Simulation summary

We ran HSE06 on Pt₂NiPdGe₂ (P4̄m2, #115) and found that its calculated electronic band gap is 0.00 eV.